When Li2Cu5Zn5 (P3m1, No. 156) is calculated with r²SCAN, the crystal density is 7.23 g/cc, the energy above the lowest-energy combination of other phases is 25 meV atom⁻¹, the cohesive energy per atom is 2.61 eV atom⁻¹ and the density of states at the Fermi level is 0.28 per eV per atom.